Simulation summary

r2SCAN meta-GGA gives an In atom (bonded to 4 O at 2.04 to 2.11 Å) in underdense amorphous InGaZnO4 of density 5.53 g/cm³ (melt-quench model no. 6, without defects) (remark: such values missed their lab check, which had only other elements; a learned potential made the glass) a QCC C_Q for In-115 of -187 MHz and a quadrupole asymmetry parameter η of 0.19.
LAK on r2SCAN geometries gives an In atom (bonded to 6 O; 2.87 Å from the defect) at interstitial H (charge -1; as a hydroxyl; nearest metals In at 2.6 Å, In at 2.7 Å, In at 2.8 Å, In at 2.9 Å and In at 2.9 Å) in amorphous-phase In2O3 (remark: such values missed their lab check, which had only other elements; a learned potential made the glass; it may ionize in a larger cell; metals trap two of the electrons, and in HSE06 such forms are almost never as stable as charge +1; includes a lasting rearrangement of the glass) a QCC C_Q for In-115 of 135 MHz.